Simulation summary

## Fe replacing Ti at the 180° (110) DW in tetragonal-phase PbTiO₃, with a and b clamped to SrTiO3, charge -1, defect at (0.5, 0.5, 0.5) of the non-polar parent's cell, one defect per 91 Å² of wall
LDA on r2SCAN+rVV10 geometries results
remark: not checked against measurements; uncorrected for its images' field, which can attract the wall
Eb to the domain wall (positive if attractive): 0.020 eV
abs(E_domain 1 − E_domain 2) of the defect: 0.001 eV